Q: What does GFN1-xTB (tight binding) give for ZnCu₂Br₄ in #111?
A: The bulk modulus is 23 GPa.